DFT results

PBEsol run on trigonal SrSn2 (space group P-3m1) (remark: doubtful) finished: ρ(300 K) = 63.1 micro-ohm cm